{"formula": "Cu₅Sn", "sg": "F4̄3m", "case": "neutral Cu vacancy (VCu) (16-fold site), 24-atom simulation cell, Cu-rich chemical potentials", "xc": "vdW-DF3-opt1", "remark": "doubtful: it includes the strain energy of another functional's geometry", "defect formation energy [eV]": 0.5}
{"formula": "A15 V₃Ir", "xc": "LAK", "mean density of states in a window of roughly ±0.4 eV centred on EF [states/eV per atom]": 0.647}
{"formula": "Mg4PdZn2", "sg": "R-3m", "case": "Pb substituting for Mg (7-fold site), 1 in 16", "xc": "r2SCAN meta-GGA", "cell parameter a [angstrom]": 4.567, "unit-cell parameter c [angstrom]": 21.92, "mean dopant–neighbour distance over the 7 closest atoms [angstrom]": 2.891, "relative variation of the volume per atom [%]": 2.150}
{"formula": "TiIrPdCu", "sg": "F4̄3m", "case": "(110)-oriented surface, 4.3-Å-thick slab", "xc": "HSE06 hybrid DFT", "remark": "doubtful: it includes the strain energy of another functional's geometry", "specific surface energy [J/m^2]": 2.0}
{"formula": "SrCaAg", "sg": "C2/m", "xc": "DFT (PBEsol)", "cell parameter a [angstrom]": 12.78, "b lattice parameter [angstrom]": 4.359, "unit-cell parameter c [angstrom]": 8.799, "density ρ [g/cc]": 3.885, "mean nearest-neighbour (NN) spacing [angstrom]": 3.100, "conventional unit-cell parameter β [deg]": 124.8}
{"formula": "LuVO₄", "sg": "P2/c", "case": "(001)-oriented surface, 5.1-Å-thick slab", "xc": "r2SCAN meta-GGA", "electron affinity [eV]": 4.5}
{"formula": "CsRbLi₂SiO₄", "sg": "P1̄", "xc": "HSE06 hybrid DFT", "calculated band-gap energy [eV]": 5.9}
{"formula": "LaPt₄Au₈", "sg": "I4/mmm", "xc": "r2SCAN meta-GGA", "cell parameter a [angstrom]": 9.229, "unit-cell parameter c [angstrom]": 5.667}